Computed values

At the optB88-vdW//rev-vdW-DF2 level, Al(C2H5)F(ads) → Al(C2H5)(ads) + F(ads) on Al-terminated γ-TiAl(110) (remark: the same calculation in rev-vdW-DF2 missed its lab check) shows an activation barrier from the adsorbed reactant of 0.41 eV.
At the ωB97M-V//r2SCAN+rVV10 level, a neutral Si atom on Ge's site in chlorine-terminated Ge(110) surface (surface cell area 1.36 nm²) (remark: r2SCAN+rVV10 missed its lab check; includes the strain of a crowded layer) shows a segregation energy from the sixth atomic layer to the top atomic layer (negative if favourable) of -0.48 eV, a segregation energy from the sixth atomic layer to the second atomic layer (negative if favourable) of -0.07 eV, a segregation energy from the sixth atomic layer to the third atomic layer (negative if favourable) of -0.01 eV and a segregation energy from the sixth atomic layer to the fourth atomic layer (negative if favourable) of 0.00 eV.
According to ωB97X-D3(BJ), SiH2Cl2 + SiH2 → SiH2ClSiH2Cl (insertion, gas phase) has a Si-Cl distance (reacting bond in the first reactant) of 2.04 Å, a Si-Cl Mayer bond order (reacting bond in the first reactant) of 1.18 and a Hirshfeld charge on the Si in the first reactant of 0.35 e.
According to DFT-HSE06, Ca on the Al site in alpha-Al2O3 in R-3c, rhombohedral (lowest formation energy configuration for each q) (remark: the supercell may bias an open shell's anisotropy; not checked against measurements) has a slope of the formation energy with tensile biaxial strain in the (001) plane (charge 0) of -353 meV/%, a slope of the formation energy with tensile strain under uniaxial stress along [100] (charge 0, minimum over orientations) of -157 meV/% and a slope of the formation energy with tensile strain under uniaxial stress along [100] (charge 0, maximum over orientations) of -105 meV/%.
According to B3LYP-D4/C-PCM, the Si(OH)3-OSiH3 cluster model of SiO2 at the second transition state of silicon–oxygen bond scission by HF2⁻ in aqueous medium (no further explicit waters, etchant at 1 mol/L, associative path; at this point: Si-O breaks and H transfer) has a Si-O distance (bond to the leaving group) of 2.163 Å and a magnitude of the imaginary frequency of 197 cm-1.
According to HSE06 + Boltzmann transport with a constant mean free path, Rh6Sn4B in P6_3/mmc, hexagonal (at the r2SCAN equilibrium geometry) (remark: not checked against measurements) has a transverse orbital magnetoresistance Δρ/ρ (averaged over three axes, with field times mean free path at 100 T nm) of 1.1 %, a transverse orbital magnetoresistance Δρ/ρ (averaged over three axes, with field times mean free path at 1000 T nm) of 43 %, a longitudinal orbital magnetoresistance Δρ/ρ (averaged over three axes, with field times mean free path at 100 T nm) of 0.43 % and a longitudinal orbital magnetoresistance Δρ/ρ (averaged over three axes, with field times mean free path at 1000 T nm) of 14 %.
At the HISS level, a Ga dangling bond (backed by two Sb and one O) with added H near the interface of Al2O3 on Ga-terminated GaSb(001) (0.0 Å into the GaSb from interface 1, the upper cation-terminated (001) face of GaSb against Al2O3) (remark: one site in one model; a lower structure may be missing; not checked against measurements) shows a passivation reaction energy (negative if exothermic) exchanging atoms with H2 molecules (Fermi level at mid-gap of GaSb) of -0.56 eV.
At the r2SCAN+rVV10 on rev-vdW-DF2 geometries level, an ordered monolayer of the phosphonic acid C4H11O3P (R-PO(OH)2 → RPO3* + H2, R = butyl) on unmodified copper (100) (molecular coverage 5.26 nm⁻², 2 per periodic cell) (remark: not checked against measurements) shows a reaction energy per molecule (from the uncoated surface and the gas, negative if favourable) of -1.00 eV and a work function of the uncoated surface of 4.66 eV.
At the r2SCAN+rVV10 level, barium-doped HfO2 in the polar Pca2_1 phase, Ba on 3.12% of cation sites with compensating V_O on 1.56% of O sites ((111) film, 0% biaxial strain, Hf31BaO63 SQS cell, homogeneous polarization switching with polar and spacer layers interchanged) (remark: another path to the same state is lower) shows a volume per cation site (at the transition state) of 34.93 Å³ and a theoretical band gap (at the transition state) of 4.61 eV.
At the harmonic transition-state theory on r2SCAN+rVV10//rev-vdW-DF2 level, the bond-breaking step that turns adsorbed SiHCl2 into adsorbed SiHCl plus chlorine adatom on Co/Si-terminated CoSi(100) (remark: the same calculation in rev-vdW-DF2 missed its lab check on barriers; the slab's lower magnetic state isn't used) shows a log10 of the forward rate constant in s⁻¹ (200 °C) of 10.8, a log10 of the forward rate constant in s⁻¹ (300 °C) of 11.1, a log10 of the forward rate constant in s⁻¹ (400 °C) of 11.4 and a log10 of the backward rate constant in s⁻¹ (300 °C, per site at unit coverages) of 12.3.
According to DFT-r2SCAN, an O atom (bonded to 1 Ga and 3 Zn; 3.93 Å from the defect) at interstitial H (charge +1; as a hydroxyl; nearest metals Zn at 2.4 Å, In at 2.6 Å, In at 2.7 Å, Zn at 2.9 Å and Zn at 3.0 Å) in amorphous InGaZnO4 generated with a cooling rate of 3 K/ps (remark: such values missed their lab check; a learned potential made the glass) has a quadrupole coupling C_Q of ¹⁷O of 1.83 MHz and a field-gradient asymmetry η of 0.65.
At the r2SCAN+rVV10 level, a free-standing (001) film of 6 cation layers cut from tetragonal (P42/nmc) ZrO2 (indexed on a 3.6 × 3.6 × 5.2 Å cell, with 3 H2O taken up on each face per 26 Å² cell) (remark: not checked against measurements; the film left that phase as it relaxed, and what it became depends on the search; some molecules are loosely bound and turn easily; sensitive to the arrangement of H) shows a mean bond length in cation layer 1 (counted from the face with the higher vacuum level) of 2.119 Å, a mean bond length in cation layer 2 (counted from the face with the higher vacuum level) of 2.125 Å, a mean bond length in cation layer 3 (counted from the face with the higher vacuum level) of 2.129 Å, a mean bond length in cation layer 4 (counted from the face with the higher vacuum level) of 2.130 Å, a mean bond length in cation layer 5 (counted from the face with the higher vacuum level) of 2.142 Å and a mean bond length in cation layer 6 (counted from the face with the higher vacuum level) of 2.131 Å.
According to ωB97M-V//ωB97X-D3(BJ), the gas-phase dissociation SnH2I2 → SnH2I + I (remark: not checked against measurements) has a bond dissociation energy at 0 K of 2.57 eV.
At the transition-state theory on r2SCAN+rVV10 level, the reaction B-O + H2 → B-H + H-O of one molecule with one B-O bond in B/P co-doped amorphous silica (3 B and 2 P per 14 Si, Si28B6P4O75 supercell) (for cleavage of an individual 1.37 Å B–O bond chosen for a low-lying transition state, target B bearing 3 O, departing O shared by 1 B and 1 Si, bridging angle 129°) (remark: not checked against measurements; the glass is a bond-switching model; may be several orders of magnitude too high; the highest of 2 saddles; no tunnelling or back reaction) shows a log10 of the rate constant in s⁻¹ (once the molecule is beside the bond, 25 °C) of -10.3 and a log10 of the rate per bond in s⁻¹ (in equilibrium with the gas at 1 bar, 25 °C) of -24.2.
According to DFT-r2SCAN, an O atom (bonded to 4 In; 3.72 Å from the defect) at interstitial H (charge -1; as a hydroxyl; nearest metals In at 2.5 Å, In at 2.7 Å, Zn at 2.8 Å, Zn at 2.8 Å and In at 2.9 Å) in a-In–Ga–Zn–O with cation ratio In:Ga:Zn = 2:1:1 (remark: such values missed their lab check; a learned potential made the glass; the structure isn't a minimum in HSE06; metals trap two of the electrons, and in HSE06 such forms are almost never as stable as charge +1; includes a lasting rearrangement of the glass) has a quadrupole coupling C_Q of ¹⁷O of -2.81 MHz and a field-gradient asymmetry η of 0.54.
At the r2SCAN+rVV10//rev-vdW-DF2 level, surface-bound Al(CH3CH(CH2)CH3)F2 on RuAl (100), Al-terminated (remark: the same calculation in rev-vdW-DF2 missed its lab check) shows an adsorption energy (negative if bound) of -2.87 eV and a formation energy (against Al(s), CH4(g), HF(g) and H2(g)) of -2.71 eV.